[r2SCAN] L12 ZrPt3, (111) slab, terminated by ZrPt3 over ZrPt3: electron work function = 5.04 eV